Calculated properties

We ran harmonic transition-state theory on r2SCAN+rVV10//rev-vdW-DF2 on the reaction Ru(dmbd)(CO)3* + O* → Ru(dmbd)(CO)2* + CO2* on Ru(10-11) (dmbd: 2,3-dimethylbutadiene) (remark: the same calculation in rev-vdW-DF2 missed its lab check on barriers; only an estimate, as no saddle converged) and found that its log10 k_fwd (s⁻¹ per site, unit coverages) at 200 °C is -5.9, its log10 k_fwd (s⁻¹ per site, unit coverages) at 300 °C is -2.5, its log10 k_fwd (s⁻¹ per site, unit coverages) at 400 °C is -0.1 and its log10 of the reverse rate constant in s⁻¹ at 300 °C, per site at unit coverages is 3.8.

We ran harmonic transition-state theory on optB88-vdW//rev-vdW-DF2 on scission of surface-bound CHCHCC into surface-bound C2H2 and C2 on Mo(111) (remark: the same calculation in rev-vdW-DF2 missed its lab check on barriers) and found that its base-10 logarithm of the forward reaction rate constant in s⁻¹ at 200 °C is 7.4, its base-10 logarithm of the forward reaction rate constant in s⁻¹ at 300 °C is 8.4, its base-10 logarithm of the forward reaction rate constant in s⁻¹ at 400 °C is 9.1 and its log10 of the reverse rate constant in s⁻¹ at 300 °C, per site at unit coverages is 2.6.